Relaxed structures from a DFT study of the etch step (*O)2SiF2 + COF2(g) → (*O)SiF3 + *OCOF (COF2 breaking the Si-O back bond; once the site has reacted with 1 HF) on amorphous SiO2 with 4.1 F per nm²

They can include metastable forms, forms that only their symmetry keeps from distorting, and reference structures, such as a clean host or a free molecule. Many lattices were held, and may come from another functional. Learned potentials proposed many of the starting structures, and made any amorphous part.

A slab (1 C, 9 F, 7 H, 55 O and 29 Si atoms), relaxed in r2SCAN+rVV10 with the first 34 atoms held:
101
Lattice="12.0481 0 0 -0.1842 12.0409 0 0 0 25" pbc="T T F"
H 6.495 8.504 6
H 1.397 2.37 6.221
H 5.891 4.253 6.189
H 11.44 11.547 6.235
O 0.269 11.591 6.618
O 0.771 2.226 6.933
O 8.161 3.645 7.092
H 10.633 4.226 7.212
Si 6.606 3.958 7.436
Si 6.571 8.685 7.449
Si 0.771 0.764 7.654
O 7.192 10.182 7.744
H 2.94 4.14 7.884
Si 9.444 3.98 8.027
O 5.941 2.668 8.148
O 7.549 7.546 8.092
O 5.076 8.57 8.086
O 2.237 0.405 8.21
O 6.488 5.182 8.481
O 9.145 0.083 8.704
O 11.695 0.874 8.784
O 9.067 5.368 8.81
O 3.884 10.753 8.875
O 9.703 2.679 8.951
Si 7.654 6.183 8.968
Si 7.948 10.878 9.001
Si 3.326 0.06 9.347
Si 10.2 1.178 9.301
Si 4.285 9.267 9.312
O 8.806 9.659 9.647
O 2.968 8.441 9.835
O 6.863 11.426 10.101
O 5.329 9.28 10.562
O 2.308 11.819 10.685
Si 2.957 4.268 9.352
O 2.984 5.866 9.498
Si 5.347 2.513 9.64
O 4.484 1.146 9.659
O 4.329 3.703 10.007
O 1.724 3.576 10.175
O 7.334 6.47 10.524
O 6.618 2.634 10.633
Si 2.866 7.023 10.59
O 10.261 1.05 10.906
Si 9.237 9.513 11.211
O 1.447 6.8 11.342
O 10.771 9.925 11.423
O 4.162 7.041 11.58
Si 1.284 3.253 11.719
Si 7.134 11.541 11.706
O 11.718 3.089 11.767
O 9.008 8.018 11.762
O 9.039 3.156 11.888
Si 4.994 8.406 11.927
Si 10.381 2.213 12.04
Si 7.541 2.529 11.954
Si 7.687 7.106 11.958
Si 2.038 0.276 12.146
O 8.291 10.495 12.083
O 7.801 0.956 12.179
O 2.029 1.899 12.234
O 0.345 11.796 12.31
O 6.435 7.983 12.524
O 1.702 4.532 12.651
Si 11.603 10.449 12.701
O 5.877 11.287 12.71
Si 1.222 6.079 12.781
O 4.039 9.248 12.916
O 8.018 5.957 13.034
O 0.567 9.248 13.089
O 6.712 3.144 13.198
O 11.736 6.118 13.339
O 2.778 11.598 13.267
O 10.431 1.522 13.484
O 2.017 7.066 13.817
O 10.634 10.912 13.917
Si 3.415 10.289 13.989
F 4.324 2.755 14.113
Si 1.266 8.438 14.316
Si 5.908 11.537 14.324
Si 5.852 2.592 14.435
Si 10.698 0.362 14.581
Si 8.466 5.793 14.566
O 6.179 1.046 14.735
F 8.869 4.294 14.813
Si 11.32 6.553 14.861
O 9.725 6.734 14.93
O 2.356 9.47 14.916
O 4.608 10.832 14.94
F 7.199 10.841 14.919
F 0.045 0.703 15.24
O 0.061 7.916 15.281
F 7.276 6.172 15.509
O 9.572 0.389 15.72
F 6.184 3.435 15.709
H 8.704 11.753 15.707
F 11.748 5.404 15.847
F 6.948 12.034 17.522
C 6.615 1.177 17.816
O 5.47 1.429 17.854
F 7.61 1.997 18.049

A slab (1 C, 9 F, 7 H, 55 O and 29 Si atoms), relaxed in r2SCAN+rVV10 with the first 34 atoms held:
101
Lattice="12.0481 0 0 -0.1842 12.0409 0 0 0 25" pbc="T T F"
H 6.495 8.504 6
H 1.397 2.37 6.221
H 5.891 4.253 6.189
H 11.44 11.547 6.235
O 0.269 11.591 6.618
O 0.771 2.226 6.933
O 8.161 3.645 7.092
H 10.633 4.226 7.212
Si 6.606 3.958 7.436
Si 6.571 8.685 7.449
Si 0.771 0.764 7.654
O 7.192 10.182 7.744
H 2.94 4.14 7.884
Si 9.444 3.98 8.027
O 5.941 2.668 8.148
O 7.549 7.546 8.092
O 5.076 8.57 8.086
O 2.237 0.405 8.21
O 6.488 5.182 8.481
O 9.145 0.083 8.704
O 11.695 0.874 8.784
O 9.067 5.368 8.81
O 3.884 10.753 8.875
O 9.703 2.679 8.951
Si 7.654 6.183 8.968
Si 7.948 10.878 9.001
Si 3.326 0.06 9.347
Si 10.2 1.178 9.301
Si 4.285 9.267 9.312
O 8.806 9.659 9.647
O 2.968 8.441 9.835
O 6.863 11.426 10.101
O 5.329 9.28 10.562
O 2.308 11.819 10.685
Si 2.956 4.265 9.352
O 2.974 5.864 9.494
Si 5.348 2.512 9.641
O 4.484 1.146 9.66
O 4.328 3.703 10.007
O 1.724 3.571 10.178
O 7.335 6.464 10.527
O 6.621 2.63 10.633
Si 2.87 7.021 10.585
O 10.26 1.049 10.905
Si 9.238 9.507 11.21
O 1.455 6.8 11.348
O 10.776 9.908 11.417
O 4.169 7.04 11.564
Si 1.281 3.246 11.72
Si 7.136 11.537 11.707
O 11.714 3.089 11.774
O 9.007 8.013 11.761
O 9.038 3.15 11.901
Si 4.996 8.402 11.923
Si 10.38 2.206 12.045
Si 7.536 2.528 11.96
Si 7.682 7.105 11.962
Si 2.038 0.268 12.147
O 8.301 10.497 12.082
O 7.793 0.953 12.186
O 2.016 1.889 12.236
O 0.35 11.775 12.308
O 6.44 7.997 12.522
O 1.707 4.524 12.654
Si 11.608 10.428 12.696
O 5.883 11.268 12.714
Si 1.229 6.069 12.778
O 4.028 9.237 12.908
O 8.012 5.969 13.054
O 0.57 9.223 13.083
O 6.706 3.151 13.196
O 11.745 6.116 13.337
O 2.781 11.592 13.267
O 10.437 1.502 13.484
O 2.028 7.049 13.829
O 10.645 10.893 13.915
F 4.256 2.684 13.961
O 4.892 5.576 14.024
Si 3.418 10.279 13.985
Si 1.269 8.429 14.316
Si 5.895 11.555 14.322
Si 5.768 2.603 14.376
Si 10.728 0.345 14.579
Si 8.459 5.798 14.581
O 6.113 1.066 14.708
F 8.821 4.291 14.836
Si 11.33 6.539 14.863
O 9.737 6.715 14.94
O 2.355 9.464 14.914
O 4.611 10.813 14.938
C 4.431 6.076 14.984
F 7.197 10.909 14.954
F 0.092 0.684 15.206
O 0.07 7.902 15.285
F 4.593 7.33 15.35
F 7.3 6.209 15.557
F 5.99 3.452 15.673
H 8.7 11.821 15.69
O 9.645 0.366 15.757
F 11.768 5.386 15.841
F 3.676 5.485 15.879

A slab (1 C, 9 F, 7 H, 55 O and 29 Si atoms), relaxed in r2SCAN+rVV10 with the first 34 atoms held:
101
Lattice="12.0481 0 0 -0.1842 12.0409 0 0 0 25" pbc="T T F"
H 6.495 8.504 6
H 1.397 2.37 6.221
H 5.891 4.253 6.189
H 11.44 11.547 6.235
O 0.269 11.591 6.618
O 0.771 2.226 6.933
O 8.161 3.645 7.092
H 10.633 4.226 7.212
Si 6.606 3.958 7.436
Si 6.571 8.685 7.449
Si 0.771 0.764 7.654
O 7.192 10.182 7.744
H 2.94 4.14 7.884
Si 9.444 3.98 8.027
O 5.941 2.668 8.148
O 7.549 7.546 8.092
O 5.076 8.57 8.086
O 2.237 0.405 8.21
O 6.488 5.182 8.481
O 9.145 0.083 8.704
O 11.695 0.874 8.784
O 9.067 5.368 8.81
O 3.884 10.753 8.875
O 9.703 2.679 8.951
Si 7.654 6.183 8.968
Si 7.948 10.878 9.001
Si 3.326 0.06 9.347
Si 10.2 1.178 9.301
Si 4.285 9.267 9.312
O 8.806 9.659 9.647
O 2.968 8.441 9.835
O 6.863 11.426 10.101
O 5.329 9.28 10.562
O 2.308 11.819 10.685
Si 2.955 4.268 9.352
O 2.981 5.866 9.503
Si 5.346 2.513 9.64
O 4.484 1.146 9.66
O 4.326 3.702 10.008
O 1.72 3.576 10.174
O 7.333 6.467 10.525
O 6.615 2.635 10.636
Si 2.866 7.025 10.592
O 10.259 1.049 10.905
Si 9.238 9.508 11.21
O 1.447 6.803 11.346
O 10.775 9.909 11.412
O 4.159 7.045 11.585
Si 1.277 3.25 11.715
Si 7.136 11.536 11.707
O 11.711 3.094 11.769
O 9.003 8.015 11.765
O 9.037 3.151 11.893
Si 4.986 8.416 11.93
Si 10.379 2.208 12.043
Si 7.537 2.528 11.958
Si 7.676 7.111 11.96
Si 2.034 0.272 12.146
O 8.304 10.5 12.081
O 7.79 0.954 12.185
O 2.012 1.894 12.23
O 0.345 11.779 12.301
O 6.431 7.996 12.519
O 1.703 4.528 12.65
Si 11.606 10.431 12.692
O 5.886 11.263 12.713
Si 1.218 6.072 12.777
O 4 9.274 12.872
O 7.997 5.963 13.045
O 0.565 9.223 13.075
O 6.714 3.154 13.202
O 11.733 6.115 13.333
O 2.769 11.608 13.278
O 10.437 1.506 13.482
O 2.017 7.048 13.828
O 10.643 10.896 13.911
F 4.276 2.711 13.966
Si 3.406 10.286 13.985
F 4.842 5.603 14.052
Si 1.262 8.432 14.314
Si 5.894 11.539 14.323
Si 5.786 2.589 14.384
Si 10.72 0.346 14.577
Si 8.49 5.741 14.553
O 6.12 1.053 14.707
F 8.937 4.246 14.736
Si 11.323 6.541 14.86
O 9.725 6.705 14.935
O 2.341 9.472 14.91
O 4.601 10.817 14.935
F 7.194 10.891 14.955
C 4.536 6.392 15.068
O 4.783 7.538 15.142
F 0.076 0.688 15.216
O 0.056 7.908 15.277
F 7.315 6.029 15.552
O 9.621 0.368 15.741
F 6.009 3.447 15.673
H 8.696 11.797 15.683
F 11.768 5.392 15.839
F 3.916 5.668 15.965

A slab (1 C, 9 F, 7 H, 55 O and 29 Si atoms), relaxed in r2SCAN+rVV10 with the first 34 atoms held:
101
Lattice="12.0481 0 0 -0.1842 12.0409 0 0 0 25" pbc="T T F"
H 6.495 8.504 6
H 1.397 2.37 6.221
H 5.891 4.253 6.189
H 11.44 11.547 6.235
O 0.269 11.591 6.618
O 0.771 2.226 6.933
O 8.161 3.645 7.092
H 10.633 4.226 7.212
Si 6.606 3.958 7.436
Si 6.571 8.685 7.449
Si 0.771 0.764 7.654
O 7.192 10.182 7.744
H 2.94 4.14 7.884
Si 9.444 3.98 8.027
O 5.941 2.668 8.148
O 7.549 7.546 8.092
O 5.076 8.57 8.086
O 2.237 0.405 8.21
O 6.488 5.182 8.481
O 9.145 0.083 8.704
O 11.695 0.874 8.784
O 9.067 5.368 8.81
O 3.884 10.753 8.875
O 9.703 2.679 8.951
Si 7.654 6.183 8.968
Si 7.948 10.878 9.001
Si 3.326 0.06 9.347
Si 10.2 1.178 9.301
Si 4.285 9.267 9.312
O 8.806 9.659 9.647
O 2.968 8.441 9.835
O 6.863 11.426 10.101
O 5.329 9.28 10.562
O 2.308 11.819 10.685
Si 2.957 4.266 9.352
O 2.978 5.864 9.494
Si 5.348 2.512 9.639
O 4.483 1.147 9.66
O 4.331 3.705 10.007
O 1.728 3.568 10.177
O 7.332 6.473 10.523
O 6.621 2.628 10.629
Si 2.866 7.02 10.587
O 10.255 1.043 10.906
Si 9.232 9.52 11.214
O 1.45 6.795 11.343
O 10.769 9.92 11.425
O 4.167 7.034 11.57
Si 1.288 3.245 11.72
Si 7.125 11.547 11.709
O 11.722 3.076 11.771
O 9 8.026 11.766
O 9.044 3.15 11.885
Si 4.989 8.403 11.923
Si 10.382 2.204 12.04
Si 7.54 2.54 11.956
Si 7.68 7.111 11.957
Si 2.04 0.269 12.147
O 8.293 10.51 12.084
O 7.773 0.964 12.206
O 2.029 1.891 12.238
O 0.347 11.787 12.306
O 6.428 7.984 12.526
O 1.704 4.525 12.65
Si 11.61 10.438 12.7
O 5.857 11.276 12.693
Si 1.225 6.071 12.781
O 4.016 9.234 12.904
O 8.013 5.962 13.032
O 0.571 9.235 13.083
O 6.729 3.211 13.18
O 11.738 6.109 13.338
O 2.777 11.589 13.27
O 10.423 1.507 13.485
O 2.019 7.055 13.82
F 4.246 3.063 13.898
O 10.655 10.908 13.925
Si 3.41 10.272 13.987
Si 5.718 2.728 14.332
Si 1.266 8.427 14.315
Si 5.823 11.635 14.288
Si 10.748 0.362 14.58
O 5.849 1.154 14.575
Si 8.469 5.792 14.559
F 8.887 4.295 14.792
Si 11.318 6.547 14.858
O 9.724 6.739 14.921
O 2.35 9.461 14.919
O 4.612 10.802 14.93
F 7.179 11.137 14.94
F 0.11 0.721 15.194
O 0.061 7.907 15.28
F 7.285 6.16 15.513
F 6.023 3.514 15.648
H 8.692 11.903 15.673
O 9.686 0.377 15.783
F 11.733 5.395 15.847
F 8.664 2.857 17.233
O 7.286 1.118 17.29
C 8.243 1.691 17.666
F 9.056 1.292 18.616

A slab (1 C, 9 F, 7 H, 55 O and 29 Si atoms), relaxed in r2SCAN+rVV10 with the first 34 atoms held:
101
Lattice="12.0481 0 0 -0.1842 12.0409 0 0 0 25" pbc="T T F"
H 6.495 8.504 6
H 1.397 2.37 6.221
H 5.891 4.253 6.189
H 11.44 11.547 6.235
O 0.269 11.591 6.618
O 0.771 2.226 6.933
O 8.161 3.645 7.092
H 10.633 4.226 7.212
Si 6.606 3.958 7.436
Si 6.571 8.685 7.449
Si 0.771 0.764 7.654
O 7.192 10.182 7.744
H 2.94 4.14 7.884
Si 9.444 3.98 8.027
O 5.941 2.668 8.148
O 7.549 7.546 8.092
O 5.076 8.57 8.086
O 2.237 0.405 8.21
O 6.488 5.182 8.481
O 9.145 0.083 8.704
O 11.695 0.874 8.784
O 9.067 5.368 8.81
O 3.884 10.753 8.875
O 9.703 2.679 8.951
Si 7.654 6.183 8.968
Si 7.948 10.878 9.001
Si 3.326 0.06 9.347
Si 10.2 1.178 9.301
Si 4.285 9.267 9.312
O 8.806 9.659 9.647
O 2.968 8.441 9.835
O 6.863 11.426 10.101
O 5.329 9.28 10.562
O 2.308 11.819 10.685
Si 2.958 4.265 9.352
O 2.978 5.864 9.494
Si 5.348 2.512 9.639
O 4.483 1.147 9.66
O 4.331 3.704 10.008
O 1.728 3.568 10.177
O 7.333 6.472 10.523
O 6.623 2.628 10.627
Si 2.866 7.02 10.587
O 10.256 1.044 10.906
Si 9.233 9.519 11.213
O 1.45 6.795 11.343
O 10.77 9.921 11.424
O 4.167 7.034 11.57
Si 1.289 3.245 11.721
Si 7.125 11.547 11.709
O 11.723 3.076 11.772
O 9.001 8.026 11.766
O 9.045 3.151 11.885
Si 4.99 8.403 11.923
Si 10.382 2.205 12.04
Si 7.54 2.54 11.954
Si 7.682 7.111 11.958
Si 2.04 0.269 12.147
O 8.293 10.509 12.084
O 7.776 0.965 12.204
O 2.03 1.891 12.239
O 0.347 11.787 12.306
O 6.429 7.984 12.526
O 1.707 4.525 12.65
Si 11.61 10.438 12.698
O 5.858 11.279 12.694
Si 1.226 6.071 12.781
O 4.019 9.234 12.905
O 8.015 5.963 13.034
O 0.572 9.235 13.083
O 6.725 3.21 13.176
O 11.739 6.109 13.338
O 2.778 11.59 13.27
O 10.422 1.508 13.485
O 2.02 7.056 13.819
F 4.251 3.065 13.921
O 10.653 10.907 13.922
Si 3.412 10.273 13.988
Si 5.727 2.728 14.339
Si 1.267 8.428 14.315
Si 5.828 11.634 14.291
Si 10.752 0.362 14.577
O 5.861 1.154 14.584
Si 8.468 5.795 14.563
F 8.875 4.296 14.802
Si 11.321 6.546 14.859
O 9.727 6.736 14.926
O 2.352 9.462 14.919
O 4.613 10.805 14.931
F 7.183 11.13 14.938
F 0.119 0.717 15.182
O 0.061 7.908 15.279
F 7.283 6.172 15.514
F 6.046 3.512 15.652
H 8.701 11.905 15.683
O 9.696 0.38 15.785
F 11.742 5.395 15.847
F 8.648 2.846 17.261
O 7.332 1.061 17.353
C 8.279 1.667 17.704
F 9.132 1.295 18.63

A slab (1 C, 9 F, 7 H, 55 O and 29 Si atoms), relaxed in r2SCAN+rVV10 with the first 34 atoms held:
101
Lattice="12.0481 0 0 -0.1842 12.0409 0 0 0 25" pbc="T T F"
H 6.495 8.504 6
H 1.397 2.37 6.221
H 5.891 4.253 6.189
H 11.44 11.547 6.235
O 0.269 11.591 6.618
O 0.771 2.226 6.933
O 8.161 3.645 7.092
H 10.633 4.226 7.212
Si 6.606 3.958 7.436
Si 6.571 8.685 7.449
Si 0.771 0.764 7.654
O 7.192 10.182 7.744
H 2.94 4.14 7.884
Si 9.444 3.98 8.027
O 5.941 2.668 8.148
O 7.549 7.546 8.092
O 5.076 8.57 8.086
O 2.237 0.405 8.21
O 6.488 5.182 8.481
O 9.145 0.083 8.704
O 11.695 0.874 8.784
O 9.067 5.368 8.81
O 3.884 10.753 8.875
O 9.703 2.679 8.951
Si 7.654 6.183 8.968
Si 7.948 10.878 9.001
Si 3.326 0.06 9.347
Si 10.2 1.178 9.301
Si 4.285 9.267 9.312
O 8.806 9.659 9.647
O 2.968 8.441 9.835
O 6.863 11.426 10.101
O 5.329 9.28 10.562
O 2.308 11.819 10.685
Si 2.953 4.265 9.353
O 2.974 5.864 9.497
O 4.488 1.145 9.648
Si 5.343 2.514 9.637
O 4.327 3.706 10.009
O 1.721 3.569 10.177
O 7.34 6.484 10.522
O 6.66 2.688 10.57
Si 2.866 7.021 10.589
O 10.253 1.051 10.906
Si 9.267 9.524 11.2
O 1.454 6.795 11.351
O 10.818 9.886 11.381
O 4.168 7.034 11.572
Si 1.277 3.247 11.72
Si 7.151 11.541 11.711
O 11.708 3.097 11.776
O 9.001 8.045 11.778
Si 7.551 2.54 11.893
O 9.044 3.156 11.891
Si 4.991 8.405 11.923
Si 10.383 2.207 12.044
Si 7.688 7.122 11.959
O 8.381 10.568 12.058
Si 2.049 0.271 12.152
O 7.738 0.982 12.178
O 1.99 1.889 12.245
O 0.356 11.775 12.307
O 6.43 7.987 12.527
O 1.709 4.522 12.652
Si 11.639 10.408 12.668
O 4.838 2.107 12.755
Si 1.228 6.068 12.786
O 5.97 11.185 12.769
O 4.021 9.241 12.902
O 8.019 5.96 13.02
O 0.607 9.213 13.056
O 6.733 3.274 13.155
O 11.739 6.109 13.337
O 2.774 11.587 13.279
C 5.49 2.886 13.381
O 10.42 1.489 13.478
O 2.023 7.041 13.835
O 10.657 10.846 13.885
Si 3.414 10.279 13.99
Si 1.276 8.423 14.311
Si 6.033 11.277 14.393
Si 10.669 0.295 14.531
F 5.031 3.499 14.462
Si 8.553 5.673 14.502
F 9.157 4.224 14.556
Si 11.321 6.551 14.858
O 9.72 6.709 14.928
O 2.352 9.461 14.918
F 7.178 10.328 14.925
O 6.514 0.721 14.955
O 4.617 10.766 14.952
F 12.027 0.629 15.269
O 0.049 7.925 15.264
F 7.371 5.781 15.523
O 9.427 0.287 15.557
F 11.767 5.415 15.853
H 9.03 11.498 15.994
F 7.625 2.659 16.283
Si 6.716 1.398 16.402
F 5.327 1.85 16.965
F 7.32 0.366 17.419

A slab (1 C, 9 F, 7 H, 55 O and 29 Si atoms), relaxed in r2SCAN+rVV10 with the first 34 atoms held:
101
Lattice="12.0481 0 0 -0.1842 12.0409 0 0 0 25" pbc="T T F"
H 6.495 8.504 6
H 1.397 2.37 6.221
H 5.891 4.253 6.189
H 11.44 11.547 6.235
O 0.269 11.591 6.618
O 0.771 2.226 6.933
O 8.161 3.645 7.092
H 10.633 4.226 7.212
Si 6.606 3.958 7.436
Si 6.571 8.685 7.449
Si 0.771 0.764 7.654
O 7.192 10.182 7.744
H 2.94 4.14 7.884
Si 9.444 3.98 8.027
O 5.941 2.668 8.148
O 7.549 7.546 8.092
O 5.076 8.57 8.086
O 2.237 0.405 8.21
O 6.488 5.182 8.481
O 9.145 0.083 8.704
O 11.695 0.874 8.784
O 9.067 5.368 8.81
O 3.884 10.753 8.875
O 9.703 2.679 8.951
Si 7.654 6.183 8.968
Si 7.948 10.878 9.001
Si 3.326 0.06 9.347
Si 10.2 1.178 9.301
Si 4.285 9.267 9.312
O 8.806 9.659 9.647
O 2.968 8.441 9.835
O 6.863 11.426 10.101
O 5.329 9.28 10.562
O 2.308 11.819 10.685
Si 2.941 4.27 9.352
O 2.975 5.867 9.5
Si 5.337 2.516 9.637
O 4.487 1.143 9.654
O 4.308 3.696 10.007
O 1.703 3.582 10.175
O 7.342 6.484 10.522
O 6.598 2.679 10.638
Si 2.866 7.024 10.594
O 10.251 1.032 10.903
Si 9.27 9.528 11.199
O 1.453 6.795 11.355
O 10.824 9.875 11.376
O 4.162 7.048 11.577
Si 1.254 3.251 11.713
Si 7.164 11.557 11.707
O 11.693 3.08 11.767
O 8.999 8.051 11.778
Si 7.539 2.571 11.947
O 9.049 3.153 11.864
Si 4.994 8.409 11.926
Si 10.368 2.193 12.037
Si 7.691 7.122 11.959
Si 2.035 0.273 12.145
O 8.395 10.584 12.055
O 7.736 0.996 12.176
O 1.983 1.895 12.234
O 0.344 11.779 12.294
O 6.432 7.982 12.53
O 1.665 4.519 12.66
Si 11.643 10.404 12.661
Si 1.217 6.074 12.791
O 5.978 11.186 12.76
O 4.039 9.257 12.913
F 4.579 2.021 12.998
O 8.042 5.962 13.014
O 0.625 9.222 13.049
F 4.531 4.578 13.101
O 6.789 3.302 13.188
O 11.728 6.133 13.342
O 2.762 11.596 13.276
O 10.402 1.474 13.474
Si 5.253 3.296 13.635
O 2.019 7.043 13.841
O 10.664 10.837 13.882
Si 3.417 10.296 13.99
Si 1.282 8.432 14.312
Si 6.056 11.231 14.383
Si 10.698 0.29 14.525
Si 8.573 5.656 14.493
F 9.201 4.215 14.551
O 6.624 0.732 14.85
Si 11.32 6.57 14.867
O 9.717 6.706 14.948
O 2.362 9.469 14.919
F 7.177 10.259 14.896
O 4.616 10.814 14.946
F 0.037 0.622 15.212
F 5.061 3.252 15.182
O 0.046 7.95 15.261
F 7.368 5.712 15.493
O 9.496 0.3 15.594
F 11.786 5.441 15.859
C 6.979 0.991 16.113
F 7.397 2.241 16.187
H 9.218 11.608 16.208
O 6.923 0.253 17.041

A slab (1 C, 9 F, 7 H, 55 O and 29 Si atoms), relaxed in r2SCAN+rVV10 with the first 34 atoms held:
101
Lattice="12.0481 0 0 -0.1842 12.0409 0 0 0 25" pbc="T T F"
H 6.495 8.504 6
H 1.397 2.37 6.221
H 5.891 4.253 6.189
H 11.44 11.547 6.235
O 0.269 11.591 6.618
O 0.771 2.226 6.933
O 8.161 3.645 7.092
H 10.633 4.226 7.212
Si 6.606 3.958 7.436
Si 6.571 8.685 7.449
Si 0.771 0.764 7.654
O 7.192 10.182 7.744
H 2.94 4.14 7.884
Si 9.444 3.98 8.027
O 5.941 2.668 8.148
O 7.549 7.546 8.092
O 5.076 8.57 8.086
O 2.237 0.405 8.21
O 6.488 5.182 8.481
O 9.145 0.083 8.704
O 11.695 0.874 8.784
O 9.067 5.368 8.81
O 3.884 10.753 8.875
O 9.703 2.679 8.951
Si 7.654 6.183 8.968
Si 7.948 10.878 9.001
Si 3.326 0.06 9.347
Si 10.2 1.178 9.301
Si 4.285 9.267 9.312
O 8.806 9.659 9.647
O 2.968 8.441 9.835
O 6.863 11.426 10.101
O 5.329 9.28 10.562
O 2.308 11.819 10.685
Si 2.94 4.27 9.352
O 2.975 5.868 9.499
Si 5.337 2.517 9.637
O 4.487 1.144 9.655
O 4.306 3.696 10.007
O 1.702 3.582 10.175
O 7.343 6.485 10.522
O 6.595 2.68 10.641
Si 2.867 7.024 10.593
O 10.251 1.032 10.903
Si 9.27 9.528 11.199
O 1.454 6.794 11.354
O 10.825 9.875 11.376
O 4.164 7.047 11.576
Si 1.257 3.249 11.714
Si 7.165 11.558 11.707
O 11.696 3.075 11.771
O 9 8.052 11.779
Si 7.538 2.572 11.949
O 9.048 3.152 11.863
Si 4.996 8.408 11.926
Si 10.367 2.192 12.038
Si 7.693 7.121 11.959
Si 2.036 0.273 12.145
O 8.396 10.585 12.054
O 7.735 0.998 12.176
O 1.989 1.894 12.233
O 0.345 11.78 12.292
O 6.433 7.981 12.529
O 1.668 4.518 12.66
Si 11.645 10.403 12.66
Si 1.219 6.074 12.79
O 5.978 11.189 12.759
O 4.043 9.255 12.915
O 8.045 5.96 13.014
O 0.629 9.223 13.046
F 4.565 2.032 13.112
O 6.793 3.304 13.191
F 4.539 4.589 13.154
O 11.73 6.133 13.34
O 2.764 11.594 13.274
O 10.397 1.47 13.474
Si 5.274 3.315 13.691
O 2.021 7.043 13.84
O 10.668 10.836 13.882
Si 3.42 10.296 13.991
Si 1.285 8.433 14.31
Si 6.062 11.225 14.382
Si 10.717 0.291 14.523
F 9.218 4.214 14.543
Si 8.582 5.651 14.489
O 6.649 0.718 14.863
Si 11.324 6.57 14.865
O 9.72 6.706 14.947
O 2.365 9.469 14.919
F 7.179 10.242 14.881
O 4.62 10.817 14.946
F 0.074 0.625 15.175
F 5.145 3.306 15.245
O 0.048 7.951 15.259
F 7.379 5.697 15.492
O 9.539 0.305 15.619
F 11.793 5.441 15.857
C 7.007 0.955 16.131
F 7.433 2.2 16.225
H 9.271 11.614 16.236
O 6.946 0.202 17.046

A slab (1 C, 9 F, 7 H, 55 O and 29 Si atoms), relaxed in r2SCAN+rVV10 with the first 34 atoms held:
101
Lattice="12.0481 0 0 -0.1842 12.0409 0 0 0 25" pbc="T T F"
H 6.495 8.504 6
H 1.397 2.37 6.221
H 5.891 4.253 6.189
H 11.44 11.547 6.236
O 0.269 11.59 6.618
O 0.771 2.226 6.933
O 8.161 3.645 7.092
H 10.634 4.226 7.212
Si 6.606 3.958 7.436
Si 6.571 8.685 7.449
Si 0.771 0.764 7.654
O 7.192 10.182 7.744
H 2.94 4.14 7.884
Si 9.444 3.98 8.027
O 5.941 2.668 8.148
O 7.549 7.546 8.092
O 5.076 8.57 8.086
O 2.237 0.405 8.21
O 6.488 5.182 8.481
O 9.145 0.083 8.704
O 11.695 0.874 8.784
O 9.067 5.368 8.81
O 3.884 10.753 8.875
O 9.703 2.679 8.951
Si 7.654 6.183 8.968
Si 7.948 10.878 9
Si 3.326 0.06 9.346
Si 10.2 1.178 9.301
Si 4.285 9.267 9.312
O 8.806 9.659 9.647
O 2.968 8.441 9.835
O 6.863 11.426 10.101
O 5.329 9.28 10.562
O 2.308 11.819 10.685
Si 2.95 4.265 9.353
O 2.973 5.864 9.497
O 4.487 1.145 9.649
Si 5.341 2.515 9.637
O 4.323 3.705 10.009
O 1.717 3.57 10.177
O 7.342 6.485 10.523
O 6.655 2.689 10.574
Si 2.866 7.022 10.59
O 10.254 1.05 10.907
Si 9.268 9.525 11.2
O 1.454 6.796 11.352
O 10.819 9.888 11.381
O 4.168 7.034 11.572
Si 1.276 3.247 11.721
Si 7.151 11.541 11.711
O 11.707 3.095 11.781
O 9.002 8.047 11.778
Si 7.549 2.541 11.894
O 9.042 3.155 11.89
Si 4.992 8.405 11.923
Si 10.381 2.206 12.045
Si 7.69 7.122 11.959
O 8.384 10.571 12.057
Si 2.049 0.271 12.152
O 7.735 0.982 12.177
O 1.991 1.889 12.244
O 0.356 11.776 12.309
O 6.431 7.985 12.527
O 1.709 4.522 12.652
Si 11.64 10.409 12.669
O 4.836 2.115 12.771
Si 1.229 6.068 12.787
O 5.971 11.18 12.769
O 4.022 9.24 12.903
O 8.023 5.962 13.02
O 0.606 9.213 13.056
O 6.735 3.28 13.155
O 11.741 6.108 13.34
O 2.776 11.588 13.278
C 5.489 2.904 13.384
O 10.413 1.487 13.479
O 2.024 7.042 13.835
O 10.658 10.847 13.887
Si 3.415 10.28 13.989
Si 1.277 8.424 14.311
F 5.029 3.542 14.45
Si 6.039 11.265 14.393
Si 10.673 0.296 14.534
Si 8.558 5.671 14.501
F 9.166 4.223 14.551
Si 11.323 6.55 14.861
O 9.723 6.708 14.931
O 2.353 9.462 14.918
F 7.173 10.302 14.919
O 6.534 0.706 14.955
O 4.617 10.767 14.952
F 12.035 0.632 15.265
O 0.051 7.925 15.265
F 7.376 5.773 15.522
O 9.438 0.293 15.569
F 11.77 5.417 15.857
H 9.082 11.526 16.061
F 7.647 2.65 16.277
Si 6.737 1.389 16.399
F 5.348 1.847 16.957
F 7.336 0.362 17.424
